Simulation summary

PBEsol predicts that a neutral Ca-on-Pd antisite (site 3 of 4) in Ca2Pd7GaP3 (space group I-4m2) (26-atom cell, from the pure elements) has a ΔE_f of 0.66 eV.

PBEsol predicts that Sr₇H₁₂Cl₂ (space group No. 174) has a theoretical maximum gap around the Fermi energy of 3.742 eV and a theoretical HOMO-LUMO energy gap ΔE_HL of 3.742 eV.

r²SCAN+D4+SOC gives an isolated sheet of InBi₂Se₄ (space group No. 166) (1 layer) a cleaving energy of 0.27 J/m^2.

HSE06+D3(BJ) gives Al incorporated on the Ga sublattice (site 2 of 3) in In₃Ga₃SeTe₅ (space group No. 8) (1 in 9) a ΔE_sub of -0.14 eV.

vdW-DF2 predicts that Ge incorporated on the Ga sublattice in LaPdGaAl (space group No. 160) (1 in 8) (remark: doubtful: it includes the strain energy of another functional's geometry) has a ΔE_sub of -0.15 eV.

PET-MAD-S 1.6 (machine-learned potential) gives Mo₃PtSe₂S₂Te₄ (space group No. 8) a G_Hill of 31.44 GPa, a modulus of elasticity (Hill average) of 81.02 GPa, a highest Γ-point phonon frequency of the simulation cell of 415.3 1/cm, an alloy formation enthalpy from the R3m parent compounds Mo₃PtS₄Te₄ and Mo₃PtSe₄Te₄ of 3.465 meV atom⁻¹, a Poisson's ratio (Voigt–Reuss–Hill average) of 0.288 and a longitudinal wave speed c_L in a polycrystal of 3.784 km/s.

PBEsol predicts that a thin film exposing the (110) face of TiRh₈ (about 11 Å thick ({100} on the underlying cubic axes)) has a mean density of states in a window of roughly ±0.2 eV centred on E_F of 1.426 states/eV per atom.

r2SCAN predicts that Mg₃ZnCd₂S₄Se₂ (space group No. 1) has an average electron effective mass of 0.22 mₑ.